{"formula": "adsorbate-free Ir(111)", "case": "band of the rock of CH3 bonded to N (the 3rd highest in wavenumber of 3 such; one mode per cell) at the reacting site after the step SiMe3* → SiMe2* + Me* (earlier: SiMe3(NMe2) dissociates at its bond to NMe2), 1.0 nm² cell", "xc": "rev-vdW-DF2", "remark": "such values missed their lab check in r2SCAN+rVV10; the product may have lower forms", "harmonic frequency ω [cm-1]": 1042}
{"formula": "zinc-blende GaAs", "sg": "F-43m", "case": "O on As's site next to interstitial H, charge 0, C3v symmetry, local vibrational mode: the 2nd highest of 4, shared by the defect's O and H, 2-fold degenerate", "xc": "RPBE at r2SCAN's lattice", "remark": "the cell may be too small", "harmonic mode frequency ω (64-site supercell, Brillouin zone sampled at one point) [cm-1]": 428}
{"formula": "alpha-Al2O3", "case": "carbon-yttrium pair (C_Al–Y_Al), charge -1, C1 symmetry, local vibrational mode: the highest of 2 found about its light atoms", "xc": "HSE06 at r2SCAN's lattice", "remark": "its lab check passed, but had no case like this; the structure may be metastable in r2SCAN", "harmonic frequency ω [cm-1]": 1043}
{"formula": "HfO2", "sg": "Pca21", "case": "carbon-scandium pair (C_O–Sc_Hf), charge +2, at a 3-fold site of O, C1 symmetry, local vibrational mode: the 2nd highest of 2, an asymmetric O-C-O stretch", "xc": "PBEsol at r2SCAN's lattice", "remark": "its lab check passed, but had no case like this", "harmonic frequency ω [cm-1]": 919}
{"formula": "adsorbate-free Mo(110)", "case": "band of the antisymmetric C-H stretch of CH3 bonded to C (4 modes per cell) at the reacting site after the step AlMe2(OiPr) → AlMe(OiPr)* + Me*, 1.1 nm² cell", "xc": "DFT (PBEsol)", "remark": "such values missed their lab check in r2SCAN+rVV10; the product may have lower forms", "intensity-weighted harmonic frequency ΣI_iω_i/ΣI_i [cm-1]": 3008}
{"formula": "α-cristobalite SiO2(101) with 4.9 single silanols per nm²", "case": "band of the symmetric Hf-O stretch of O bonded to C and Hf (mixed with the O-C stretch of CH3 bonded to O; one mode per cell) at the reacting site after the step O-Hf(OMe)3* + H2S → O-Hf(OMe)2(SH)* + MeOH (earlier: Hf(OMe)4 monomer binds at O-H and loses OMe as MeOH), 1.6 nm² cell", "xc": "DFT (PBEsol)", "remark": "such values missed their lab check in r2SCAN+rVV10; the product may have lower forms; less sure, as it couples to atoms that were held", "harmonic frequency ω [cm-1]": 493}
{"formula": "HfZrO4", "sg": "Pc", "case": "Al on Hf's site next to C on O's site, polar orthorhombic phase, Hf and Zr in alternate (001) planes, charge 0, at a 3-fold site of O, C1 symmetry, local vibrational mode: the 2nd highest of 2", "xc": "r2SCAN meta-GGA", "remark": "its lab check passed, but had no case like this; may lie within the host's longitudinal optical band", "harmonic frequency ω [cm-1]": 799, "harmonic vibrational wavenumber after ¹²C → ¹³C isotopic substitution of the defect's C [cm-1]": 792}
{"formula": "wurtzite GaN", "sg": "P63mc", "case": "interstitial O, charge -2, C3v symmetry, local vibrational mode: the highest of 3 found about its light atoms, degenerate", "xc": "PBEsol at r2SCAN's lattice", "harmonic frequency ω [cm-1]": 834}